First-principles data

| crystal | case | theory | remark | adsorption energy relative to that on the clean surface (positive = destabilized) [eV] |
|---|---|---|---|---|
| H2 adsorbed on Mo(321) precovered with 2.4 acac per nm² | 1.67 nm² cell, acac: acetylacetonate | RPBE//rev-vdW-DF2 | the same calculation in rev-vdW-DF2 missed its lab check on clean surfaces; it may split as it lands; the clean surface's cell may differ in width | 0.16 |
| (CH3)2NNH2 on acac-precovered Ir(111) (3.1 acac/nm²) | 1.61 nm² cell, acac: acetylacetonate | RPBE//rev-vdW-DF2 | the same calculation in rev-vdW-DF2 missed its lab check on clean surfaces; the layer has a lower arrangement that the search missed; the search may have missed a lower arrangement of the layer; the clean surface's cell may differ in width; it binds differently on the clean surface | 0.69 |
| atomic nitrogen adsorbed on the Ru(0001) surface with 2.5 preadsorbed acetylacetonate ligands per nm² | 1.59 nm² cell, acac: acetylacetonate | optB88-vdW//rev-vdW-DF2 | the same calculation in rev-vdW-DF2 missed its lab check on clean surfaces; the clean surface's cell may differ in width | 0.12 |
| CH3CHOH on Rh(111) in the presence of preadsorbed EtCp (1.9 ligands/nm²) | periodic surface cell of 1.57 square nanometres | r2SCAN+rVV10//rev-vdW-DF2 | the same calculation in rev-vdW-DF2 missed its lab check on clean surfaces; the slab's lower magnetic state isn't used; the clean surface's cell may differ in width | 0.32 |